Task: estimate the BEEF-vdW on rescaled rev-vdW-DF2 geometries result for Pt in place of one Ir atom 4.4 Å below the Al/Ir-terminated IrAl(110) surface (remark: the same calculation in rev-vdW-DF2 missed its lab check on pure metals).
Answer: substitution energy (Pt taken from solid Pt, Ir returned to solid Ir) 0.26 eV

Task: estimate the ωB97M-V//r²SCAN+rVV10 result for the reaction O-H* + Hf(NEtMe)4 → O-Hf(NEtMe)3* + HNEtMe (Hf(NEtMe)4 = tetrakis(ethylmethylamido)hafnium) at a full inhibitor layer of bis(dimethylamino)dimethylsilane (bound by SiMe2(NMe2)2 + H* → SiC4H12N* + C2H7N; 2.1 per nm²), less one molecule per cell, on a-SiO2 slab with 4.1 surface OH per nm² (1.45 nm² surface unit cell) (remark: not checked against measurements; one patch of a glass that a learned potential made; the reference layer relaxed to a lower form; the slab has a lower form).
Answer: transition-state energy (relative to the separated reactants) -0.74 eV, activation barrier (from the adsorbed state) 0.26 eV, reaction energy (from the separated reactants to the adsorbed products) -2.29 eV and reaction energy (from the separated reactants to the separated products) -1.57 eV

Task: estimate the LAK on r²SCAN geometries result for Si (Fd-3m) with B on 3.12% of the Si sites (1.5×10²¹ cm⁻³) (periodic array of neutral dopants, at the undoped r2SCAN lattice, no spin-orbit coupling) (remark: not checked against measurements).
Answer: number of free holes per dopant 1

Q: What does RPBE give for the Σ3 (55-7)/(-1-13)[1-10] asymmetric tilt grain boundary in fcc Ir (remark: not checked against measurements)?
A: The work of separation is 3.65 J/m².